Calculated properties

## orthorhombic BaSrNbZrO$_6$ (Pmmm, no. 47)
DFT (LDA) results
density of electronic states g(E) within roughly 0.2 eV on either side of the Fermi level: 0.239 states/eV per atom

## half-Heusler LuPtBi (F$\bar{4}$3m, no. 216)
RPBE results
remark: doubtful
density of electronic states g(E) within roughly 0.2 eV on either side of the Fermi level: 0.096 states/eV per atom

## In2AlNSb2 (I-4m2), -2% biaxial strain in the (001) plane
DFT-PBEsol results
cell length a: 4.039 Å
c: 18.58 Å
volumetric mass density: 5.633 g/cm3
mean NN distance: 2.436 Å
shortest bond length from Al to its first coordination sphere: 2.610 Å
maximum first-shell bond length around aluminum: 2.610 Å

## Ba3ZrTi2O9 (P4/mmm), -3% biaxial strain in the (100) plane
DFT-PBEsol results
calculated band gap: 1.79 eV

## tetragonal TiSi$_3$O$_8$ (P$\bar{4}$m2, no. 115)
DFT (r2SCAN) results
volumetric mass density: 1.937 g/cm3
mean NN distance: 1.625 Å
cell length a: 5.377 Å
c: 7.714 Å
mean distance between the titanium site and the 4 closest atoms: 1.787 Å

## Ti2SeTe3 (P21/m)
PET-OMAD-S (machine-learned potential) results
remark: doubtful: it includes the strain energy of another functional's geometry
ΔH$_f$: -0.81 eV per atom

## tetragonal MnRuCo$_2$Pt$_2$Ni$_2$ (P4/mmm, no. 123), -1.2% biaxial strain in the (001) plane
DFT-PBE results
out-of-plane strain ε$_⊥$ for the (001) orientation: 1.479 %

## hexagonal NaLiBa$_6$N$_2$ (P$\bar{6}$m2, no. 187)
DFT-PBEsol results
cell length a: 8.256 Å
c: 6.843 Å
volumetric mass density: 3.625 g/cm3
mean NN distance: 2.991 Å
shortest bond length from Na to its first coordination sphere: 4.138 Å
maximum first-shell bond length around sodium: 4.345 Å

## tetragonal RhNiAs (P4/nmm, no. 129)
DFT-PBEsol results
density of electronic states g(E) within roughly 0.2 eV on either side of the Fermi level: 0.162 states/eV per atom

## zinc-blende CdTe (F-43m), +0.75% biaxial strain in the (001) plane
PET-OMAD-S (machine-learned potential) results
lowest zone-centre optic mode frequency (negative when imaginary): 141.4 cm^-1

## rhombohedral LaLuAl$_2$O$_6$ (R32, no. 155), +1% uniaxial strain along [0001]
HSE06@PBE results
calculated direct gap E$_g$,dir: 7.229 eV

## orthorhombic GeAs$_2$S$_4$ (Pnma, no. 62)
DFT-PBE results
ΔH$_f$: -0.16 eV per atom

## hexagonal B$_2$NP (P$\bar{6}$m2, no. 187)
SevenNet-l3i5+D3(BJ) (machine-learned potential) results
remark: doubtful: it relaxed to a cell whose proportions differ from the given one's by over 8%
lowest zone-centre optic mode frequency (negative when imaginary): -358.9 cm^-1

## InGaAl2Se6 (Cm)
DFT-PBE results
d$_{avg}$ (Se site to first-shell neighbours): 2.630 Å

## V3Cr3B8 (Pmm2)
DFT-PBE results
calculated lowest unoccupied minus highest occupied band energy on the Brillouin-zone sampling grid (can exceed the band gap, 0 if smaller than 0.1 eV): 0.00 eV

## tetragonal LiBiTi$_2$O$_6$ (P4/mmm, no. 123)
DFT-PBE results
remark: doubtful
electron effective mass: 0.71 m₀